DFT results

| Compound | Symmetry | Case | Theory | Remark | E_f [eV] |
|---|---|---|---|---|---|
| VHfTaC3 | P3m1 | neutral Hf vacancy, 24-atom cell, from the pure elements | r2SCAN | - | 6.5 |
| Ba₂SnBi₂ | No. 127 | neutral Ba vacancy defect, 30-atom host supercell, chemical potentials taken from the elemental phases | PBEsol | doubtful | 2.6 |
| CdZn₇S₆Te₂ | No. 8 | neutral interstitial Li atom, 32-atom host supercell, chemical potentials taken from the elemental phases | HSE06 | doubtful: it includes the strain energy of another functional's geometry | 0.9 |
| NaBiF6 | R-3 | neutral Na vacancy, 32-atom cell, from the pure elements | PBEsol | doubtful: it relaxed to a cell whose proportions differ from the given one's by over 8% | 7.6 |